a Si dangling bond bonded to two O atoms and one Si atom near the interface between SiO2 and Si(111) (1.4 Å into the amorphous SiO2 from interface 1, total charge -1, reaction: Si-H + H in a bond of the channel → bare Si + H2) was studied in HISS (remark: one path at one site in one model; the bonds that change differ from those named; a lower spin state wasn't relaxed; the same calculation in HSE06 missed its lab check), where its energy of the initial state relative to the neutral dangling bond alone, H2 in the gas and an electron at the conduction edge of Si equals -0.79 eV, its energy of the transition state relative to the neutral dangling bond alone, H2 in the gas and an electron at the conduction edge of Si equals 1.15 eV and its energy of the final state relative to the neutral dangling bond alone, H2 in the gas and an electron at the conduction edge of Si equals 0.74 eV.